DFT results

HSEsol gives a 2D sheet of GeS (+0.5% biaxial strain in its plane) (remark: doubtful: the k-points may have missed a band edge, or a crossing of bands) an ionization potential of 5.65 eV. DFT-PBEsol predicts that a 2D sheet of ordered WS1.5Se0.5 (remark: doubtful) has an ionization potential of 5.35 eV. PBE0@PBE gives a 2D sheet of indium selenide (InSe) (+1.2% uniaxial strain in its plane, at right angles to a shortest lattice vector) an ionization potential of 6.74 eV. HSE06@PBE gives a 2D sheet of HfPtSSe3 (remark: doubtful) an ionization potential of 5.81 eV.